Calculated properties

Crystal; Space group; Case; experiment; Theory; Remark; Result
trigonal ordered Ga0.5Al0.5N; P3m1; -2% [1-100] uniaxial strain; -; GLLB-SC; -; calculated Eg (direct) 4.094 eV
Al4As3Sb; Pmm2; -1.6% biaxial strain in the (100) plane; -; PBE; -; "a 4.185 Å; b 8.162 Å; c-axis lattice parameter 5.749 Å; ρ_calc 3.843 g cm⁻³; nearest-neighbor distance averaged over all atoms 2.486 Å; minimum first-shell distance around Sb 2.627 Å"
Ag3Sb; Pmmn; -; -; AM05; -; D(E) averaged from about 0.2 eV below to about 0.2 eV above EF 0.229 states/eV per atom
hexagonal chromium arsenide CrAs; P6_3/mmc; -; CrAs (MnP type, Pnma): ordered moment = 1.7 μB (for Cr); optB88-vdW; -; "D(E) averaged from about 0.2 eV below to about 0.2 eV above EF 0.618 states/eV per atom; mean Fermi velocity ⟨vF⟩ 3.991 10⁵ m/s; spin polarization near the Fermi level 23.66 %; maximum site-projected spin moment 2.516 Bohr magnetons"
rhombohedral ordered AlP0.5As0.5; R3m; (11-20) biaxial strain, ε∥ = +2.25%, ε⊥ = 0; -; PBEsol; -; calculated energy gap 1.20 eV
cubic Ti3SiGe4; P-43m; -; -; MACE-MPA-0 (machine-learned potential); -; minimum optical phonon frequency ω_min at the Γ point (imaginary modes negative) 43.03 1/cm
orthorhombic NbSe2F; Amm2; -; -; PBEsol; -; formation energy from the elements -1.09 eV/atom
rhombohedral indium scandium oxide In3ScO6; R3; [1-100], [11-20] shear strain component = +3%; -; HSE03; -; calculated Eg (direct) 3.330 eV
trigonal B4N3P; P3m1; -; -; PBEsol; -; D(E) averaged from about 0.4 eV below to about 0.4 eV above EF 0.062 states/eV per atom
TiMoN2; P-6m2; -; -; MACE-MPA-0 (machine-learned potential); -; formation energy from the elements -0.92 eV/atom
CuBiAsCl; P3m1; -; -; LDA; -; mh* (harmonic average over directions) 0.779 m_0
hexagonal ordered Ti0.5Zr0.5N; P-6m2; +2% (10-10) biaxial strain; -; PBE; -; "D(E) averaged from about 0.2 eV below to about 0.2 eV above EF 0.321 states/eV per atom; mean Fermi velocity ⟨vF⟩ 4.792 10⁵ m/s; ΔE vs. the undeformed cell 14.87 meV/atom; half-trace of the in-plane stress tensor (compression negative) 10.19 GPa"
orthorhombic ordered Ge1.5Si1.5N4; Imm2; [001], [010] shear strain component = +0.75%; -; PBE; -; "nearest-neighbor distance averaged over all atoms 1.870 Å; minimum first-shell distance around N 1.804 Å; distance from N to its farthest first-shell neighbor 2.016 Å"
rhombohedral zinc iron hafnium oxide ZnFe2HfO6; R3; -; -; PBE0; -; "calculated Eg (direct) 4.407 eV; maximum site-projected spin moment 3.967 Bohr magnetons"
β-Li3N; P63/mmc; -; -; LDA; without LO-TO splitting; highest Γ-point phonon frequency 640 1/cm
monoclinic tantalum oxide Ta2O5; Cm; -; Ta2O5 (phase not stated): band gap = 4.0 eV (n-type); r²SCAN; -; calculated energy gap 3.45 eV